We ran rev-vdW-DF2 on SiCl₂CH₃(ads) on hex. MoSi₂(101̄1) (Si-term.) and found that its adsorbate net charge from Bader charge analysis is -0.01 e, its work function change upon adsorption at one adsorbate per 1.07 nm² is -0.06 eV and its ω_max of the adsorbate (harmonic) is 3033 cm-1.
We ran rev-vdW-DF2 on SiBrCH3 adsorbed on W(110) (remark: some starts fell apart, so it may be short-lived) and found that its adsorbate net charge from Bader charge analysis is -0.19 e, its work function change upon adsorption at one adsorbate per 1.14 nm² is -0.52 eV and its ω_max of the adsorbate (harmonic) is 3013 cm-1.
When the NH₂NH adsorbate on Mo(321) is calculated with rev-vdW-DF2, the adsorbate net charge from Bader charge analysis is -0.52 e, the work function change upon adsorption at one adsorbate per 1.11 nm² is -0.67 eV and the ω_max of the adsorbate (harmonic) is 3343 cm-1.
We ran rev-vdW-DF2 on AlI2 adsorbed on Al/Ir-terminated IrAl(110) (remark: some starts fell apart, so it may be short-lived) and found that its adsorbate net charge from Bader charge analysis is 0.69 e, its work function change upon adsorption at one adsorbate per 1.02 nm² is -0.14 eV and its ω_max of the adsorbate (harmonic) is 448 cm-1.
We ran rev-vdW-DF2 on Co(EtCp) adsorbed on Co(0001) and found that its adsorbate net charge from Bader charge analysis is 0.08 e, its work function change upon adsorption at one adsorbate per 0.85 nm² is -0.95 eV and its ω_max of the adsorbate (harmonic) is 3151 cm-1.
We ran r2SCAN+rVV10 on TiCl₄-adsorbed slab of hydroxylated tetragonal SrTiO₃(001), SrO-ended, with 3.3/nm² OH bridging pairs of Sr and 3.3/nm² lattice OH (adsorbed as the whole molecule, 0.83 per square nanometre) (remark: the real surface's reconstruction is left out; the surface is metastable, as it has a lower form; a bond of the surface opens) and found that its Q_Bader(adsorbate), net is -0.57 e and its VL shift upon adsorption is 2.22 eV.
When SiCl₄ adsorbed on monolayer MoS₂ (freestanding) (adsorbed as the whole molecule, 0.72 per square nanometre) is calculated with r2SCAN+rVV10, the Q_Bader(adsorbate), net is 0.00 e and the VL shift upon adsorption is -0.05 eV.
We ran rev-vdW-DF2 on CF₃CO on O-precovered Rh(111) (6.0 O/nm²) (1.01 nm² surface supercell) and found that its adsorbate net charge from Bader charge analysis is -0.38 e, its work-function difference between the surface with and without the adsorbate is 0.21 eV and its ω_max of the adsorbate (harmonic) is 1320 cm-1.
When the CNH adsorbate on Ru(101̄1) is calculated with rev-vdW-DF2, the adsorbate net charge from Bader charge analysis is -0.71 e, the work function change upon adsorption at one adsorbate per 0.93 nm² is -0.47 eV and the ω_max of the adsorbate (harmonic) is 3400 cm-1.
We ran r2SCAN+rVV10 on atomic H adsorbed on Si(111), with one H on each top Si atom (coverage 0.87 per nm²) (remark: at best metastable, as a reacted form is lower in r2SCAN+rVV10; a bond of the surface opens; some Bader basins are ill defined) and found that its Q_Bader(adsorbate), net is -0.66 e.
When H₂S adsorbed on Pt(111)-(2×2)-O with 0.25 ML O in fcc hollows (adsorbed as the whole molecule, 0.94 per square nanometre) is calculated with r2SCAN+rVV10, the Q_Bader(adsorbate), net is 0.31 e and the ΔΦ_ads is -0.75 eV.
When SiF₂CH₃/IrSi(011), Si-terminated, axes b < a < c is calculated with rev-vdW-DF2 (remark: some starts fell apart, so it may be short-lived), the adsorbate net charge from Bader charge analysis is 0.17 e, the work function change upon adsorption at one adsorbate per 1.57 nm² is -0.13 eV and the ω_max of the adsorbate (harmonic) is 3032 cm-1.
When the TiF₄ adsorption complex on clean Ir(111) (adsorbed as the whole molecule, 0.98 per square nanometre) is calculated with r2SCAN+rVV10, the Q_Bader(adsorbate), net is -0.38 e and the ΔΦ_ads is 0.61 eV.
When SiClI₂ adsorption on Ni-terminated δ-Ni₂Si(100), axes ordered b < a < c is calculated with rev-vdW-DF2 (remark: a bond is so stretched that an adsorbate may be little more than its pieces; some starts fell apart, so it may be short-lived), the adsorbate net charge from Bader charge analysis is 0.04 e, the work function change upon adsorption at one adsorbate per 1.05 nm² is -0.06 eV and the ω_max of the adsorbate (harmonic) is 532 cm-1.
When SiFCH3 adsorbed on Si-terminated CoSi2(111) is calculated with rev-vdW-DF2, the adsorbate net charge from Bader charge analysis is 0.20 e, the work function change upon adsorption at one adsorbate per 1.12 nm² is -0.26 eV and the ω_max of the adsorbate (harmonic) is 3037 cm-1.
When tricarbonyl(2,3-dimethylbutadiene)ruthenium adsorbed on 4H-SiC(0001), with one OH on each top Si atom (adsorbed as the whole molecule, 1.02 per square nanometre) is calculated with r2SCAN+rVV10 (remark: an idealized termination), the Q_Bader(adsorbate), net is 0.00 e and the VL shift upon adsorption is 0.06 eV.
When bis(N,N'-diisopropylacetamidinato)cobalt adsorbed on bare Cu(111) (adsorbed as the whole molecule, 0.67 per square nanometre) is calculated with r2SCAN+rVV10 (remark: partly dissociated, with a bond stretched by over 18%), the Q_Bader(adsorbate), net is -0.28 e, the ΔΦ_ads is -1.37 eV and the absolute value of the Hirshfeld magnetic moment on the adsorbate is 2.32 μB.
We ran r2SCAN+rVV10 on SiMe3(OEt) adsorbed on hydroxylated monoclinic HfO2(-111), with 2.3 terminal OH and 2.3 bridging OH per nm² (adsorbed as the whole molecule, 0.76 per square nanometre) and found that its Q_Bader(adsorbate), net is 0.03 e and its VL shift upon adsorption is -0.65 eV.
We ran r2SCAN+rVV10 on W(CO)₆ on clean Ge(100)-p(2×2) with buckled dimers (adsorbed as the whole molecule, 0.78 per square nanometre) (remark: at best metastable, as a reacted form is lower in r2SCAN+rVV10) and found that its Q_Bader(adsorbate), net is -0.09 e and its VL shift upon adsorption is -0.08 eV.
When ClF₃ on clean anatase TiO₂(101) (adsorbed as the whole molecule, 0.86 per square nanometre) is calculated with r2SCAN+rVV10 (remark: at best metastable, as a reacted form is lower in r2SCAN+rVV10), the Q_Bader(adsorbate), net is -0.27 e and the VL shift upon adsorption is 0.31 eV.
When SiFN(CH₃)₂ adsorbed on the Si-terminated NiSi₂(111) surface is calculated with rev-vdW-DF2, the adsorbate net charge from Bader charge analysis is -0.24 e, the work function change upon adsorption at one adsorbate per 1.15 nm² is -0.51 eV and the ω_max of the adsorbate (harmonic) is 3023 cm-1.
When CH3CH2CHC adsorbed on Al-terminated θ-CuAl2(001) is calculated with rev-vdW-DF2, the adsorbate net charge from Bader charge analysis is -1.72 e, the work function change upon adsorption at one adsorbate per 1.46 nm² is -0.22 eV and the ω_max of the adsorbate (harmonic) is 3012 cm-1.
When atomic O adsorbed on bare θ-TaN(0001), ending in Ta (θ = 1.12 nm⁻²) is calculated with r2SCAN+rVV10 (remark: the surface is metastable, as it has a lower form), the Q_Bader(adsorbate), net is -1.24 e, the ΔΦ_ads is -0.06 eV and the absolute value of the Hirshfeld magnetic moment on the adsorbate is 0.00 μB.
We ran r2SCAN+rVV10 on CoCp(CO)2 adsorbed on hydroxylated bixbyite Y2O3(111), with 3.1 bridging OH per nm² (adsorbed as the whole molecule, 0.52 per square nanometre) (remark: a bond of the surface opens) and found that its Q_Bader(adsorbate), net is -0.32 e and its VL shift upon adsorption is 0.51 eV.
We ran r2SCAN+rVV10 on aniline adsorbed on hydroxylated hexagonal La2O3(0001), with 10.0 OH per nm² (adsorbed as the whole molecule, 0.83 per square nanometre) (remark: one of several forms of this termination; the surface is metastable, as it has a lower form; a bond of the surface opens) and found that its Q_Bader(adsorbate), net is 0.00 e and its VL shift upon adsorption is 0.07 eV.
We ran r2SCAN+rVV10 on trisilylamine adsorbed on bare amorphous InGaZnO4 (adsorbed as the whole molecule, 0.86 per square nanometre) (remark: one small patch, and a learned potential made the glass; at best metastable, as a reacted form is lower in r2SCAN+rVV10) and found that its Q_Bader(adsorbate), net is 0.23 e and its VL shift upon adsorption is -0.49 eV.
When Zr(MeCp)2Me(OMe) adsorbed on α-cristobalite SiO2(101) with 4.9 single silanols per nm² (coverage 0.61 per nm², intact) is calculated with r2SCAN+rVV10, the Q_Bader(adsorbate), net is 0.08 e and the VL shift upon adsorption is -0.50 eV.
When trifluoroacetylacetone (enol) adsorbed on hydroxylated monoclinic ZrO2(-111), with 4.5 bridging OH per nm² (adsorbed as the whole molecule, 0.75 per square nanometre) is calculated with r2SCAN+rVV10 (remark: at best metastable, as a reacted form is lower in r2SCAN+rVV10; a bond of the surface opens), the Q_Bader(adsorbate), net is -0.25 e and the VL shift upon adsorption is 0.17 eV.
We ran rev-vdW-DF2 on CCHCHC on the Si-terminated C49-TiSi₂(021) surface (a < c < b) and found that its adsorbate net charge from Bader charge analysis is -3.38 e, its work function change upon adsorption at one adsorbate per 1.36 nm² is -0.30 eV and its ω_max of the adsorbate (harmonic) is 3052 cm-1.
When SiH3(NiPr2) adsorbed on β-Si3N4(0001) with 6.0 OH and 6.0 NH per nm² (coverage 0.67 per nm², intact) is calculated with r2SCAN+rVV10 (remark: the surface is metastable, as it has a lower form), the Q_Bader(adsorbate), net is 0.09 e and the VL shift upon adsorption is -0.88 eV.
When Me3SiCl on pristine RuAl(110) (adsorbed as the whole molecule, 1.00 per square nanometre) is calculated with r2SCAN+rVV10 (remark: at best metastable, as a reacted form is lower in r2SCAN+rVV10), the Q_Bader(adsorbate), net is -0.01 e and the ΔΦ_ads is -1.15 eV.
When adsorbed CHCC on Al/Ni-terminated NiAl(110) is calculated with rev-vdW-DF2, the adsorbate net charge from Bader charge analysis is -1.76 e, the work function change upon adsorption at one adsorbate per 0.94 nm² is -0.20 eV and the ω_max of the adsorbate (harmonic) is 3046 cm-1.